Simulation summary

CaNb2Ir2 (space group I4/mmm) / TM / density of states within about 0.4 eV of the Fermi energy: 0.524 states/eV per atom
MoCuAl4 (space group I4/mmm) / MVS / density of states within about 0.4 eV of the Fermi energy: 0.150 states/eV per atom
CuAl2-type FeGe2, substitutional ruthenium on the iron site (RuFe), substitution level 1/8 / r2SCAN meta-GGA / density of states within about 0.4 eV of the Fermi energy: 0.412 states/eV per atom / spin polarisation of the electronic states near the Fermi level: -9.42 % / net spin magnetization integrated over the cell: 12.46 μ_B / largest on-site spin moment: 2.153 μ_B
β-MoB2, substitutional sulfur on the boron site (SB) (site 2 of 2), substitution level 1/16 / r2SCAN meta-GGA / density of states within about 0.4 eV of the Fermi energy: 0.276 states/eV per atom
CuTiGe (space group I4/mmm), substitutional bismuth on the germanium site (BiGe), substitution level 1/18 / r2SCAN+D3(BJ) / density of states within about 0.4 eV of the Fermi energy: 0.382 states/eV per atom
La2PdSb2 (space group P63mc) / HSE06 hybrid DFT (remark: doubtful) / density of states within about 0.4 eV of the Fermi energy: 0.140 states/eV per atom
Y6GaBi2 (space group P31m) / AM05 / density of states within about 0.4 eV of the Fermi energy: 1.387 states/eV per atom
ZrNb2N3 (space group R32), neutral niobium-site vacancy (VNb) (site 2 of 2), calculated in a cell of 48 atoms / r2SCAN meta-GGA / density of states within about 0.4 eV of the Fermi energy: 0.309 states/eV per atom
Co3Ni2O8 (space group C2/m) / DFT (PBEsol) / density of states within about 0.4 eV of the Fermi energy: 0.620 states/eV per atom / spin polarisation of the electronic states near the Fermi level: -6.47 % / largest on-site spin moment: 1.081 μ_B
Ni2B (space group I4/mcm) / r2SCAN meta-GGA / density of states within about 0.4 eV of the Fermi energy: 0.619 states/eV per atom
GeSiC3 (space group Cm) / TM / density of states within about 0.4 eV of the Fermi energy: 0.091 states/eV per atom
PtCuAl (space group P-3m1), substitutional palladium on the platinum site (PdPt), substitution level 1/12 / OFR2 / density of states within about 0.4 eV of the Fermi energy: 0.339 states/eV per atom
Mn2Pd4SnSb (space group R-3m), substitutional bismuth on the antimony site (BiSb), substitution level 1/4 / DFT-LDA / density of states within about 0.4 eV of the Fermi energy: 0.490 states/eV per atom / spin polarisation of the electronic states near the Fermi level: -16.30 % / net spin magnetization integrated over the cell: 34.04 μ_B / largest on-site spin moment: 4.103 μ_B
La2Pd4As3Te (space group P-4m2), neutral arsenic-site vacancy (VAs) (5-fold site), calculated in a cell of 30 atoms / HISS / density of states within about 0.4 eV of the Fermi energy: 0.370 states/eV per atom
YPt9Ga2 (space group P4/mmm) / r2SCAN meta-GGA / density of states within about 0.4 eV of the Fermi energy: 0.546 states/eV per atom
L12 MnNi3, Y substituting for Mn, 1 in 8 / r2SCAN meta-GGA / density of states within about 0.4 eV of the Fermi energy: 0.626 states/eV per atom / spin polarisation of the electronic states near the Fermi level: -32.01 % / net spin magnetization integrated over the cell: 39.01 μ_B / largest on-site spin moment: 3.634 μ_B